DFT results

1. CrMn3 (P-4m2): r2SCAN meta-GGA imaginary part of the dielectric constant due to interband transitions at 0.5 eV 38, imaginary part of the dielectric constant due to interband transitions at 0.75 eV 46, imaginary part of the dielectric constant due to interband transitions at 1 eV 31, imaginary part of the dielectric constant due to interband transitions at 1.25 eV 24, imaginary part of the dielectric constant due to interband transitions at 1.5 eV 20, imaginary part of the dielectric constant due to interband transitions at 2 eV 18
2. scandium monoselenide (ScSe) (No. 63): r2SCAN+rVV10 imaginary part of the dielectric constant due to interband transitions at 3 eV 2.5, imaginary part of the dielectric constant due to interband transitions at 5 eV 6.5
3. YRuPd2Ga4 (R-3m): r2SCAN meta-GGA imaginary part of the dielectric constant due to interband transitions at 0.5 eV 25, imaginary part of the dielectric constant due to interband transitions at 0.75 eV 28, imaginary part of the dielectric constant due to interband transitions at 1 eV 30, imaginary part of the dielectric constant due to interband transitions at 1.25 eV 20, imaginary part of the dielectric constant due to interband transitions at 1.5 eV 21, imaginary part of the dielectric constant due to interband transitions at 2 eV 18
4. HfPd12In3 (No. 123): r2SCAN meta-GGA imaginary part of the dielectric constant due to interband transitions at 3 eV 14, imaginary part of the dielectric constant due to interband transitions at 5 eV 6.6
5. Zr2Cu2Ga3 (No. 63): r2SCAN meta-GGA imaginary part of the dielectric constant due to interband transitions at 0.5 eV 45, imaginary part of the dielectric constant due to interband transitions at 0.75 eV 49, imaginary part of the dielectric constant due to interband transitions at 1 eV 39, imaginary part of the dielectric constant due to interband transitions at 1.25 eV 28, imaginary part of the dielectric constant due to interband transitions at 1.5 eV 23, imaginary part of the dielectric constant due to interband transitions at 2 eV 21
6. Sc2Pt4InSi (Amm2): r2SCAN meta-GGA imaginary part of the dielectric constant due to interband transitions at 0.5 eV 31, imaginary part of the dielectric constant due to interband transitions at 0.75 eV 22, imaginary part of the dielectric constant due to interband transitions at 1 eV 21, imaginary part of the dielectric constant due to interband transitions at 1.25 eV 27, imaginary part of the dielectric constant due to interband transitions at 1.5 eV 28, imaginary part of the dielectric constant due to interband transitions at 2 eV 19
7. CuAu5Si (No. 123): r2SCAN meta-GGA imaginary part of the dielectric constant due to interband transitions at 3 eV 8.2, imaginary part of the dielectric constant due to interband transitions at 5 eV 4.5
8. AuZrTe2 (Amm2): r2SCAN+rVV10 imaginary part of the dielectric constant due to interband transitions at 3 eV 13, imaginary part of the dielectric constant due to interband transitions at 5 eV 9.6